First-principles data

compound & symmetry & system & method & density of states within about 0.4 eV of the Fermi level [states/eV per atom] \\
\hline
Sr2IrAuC & P4/mmm & Si substituting for C, 1 in 6 & HSE06 & 0.288 \\
Al4Zr2C5 & R-3m & - & OFR2 & 0.148 \\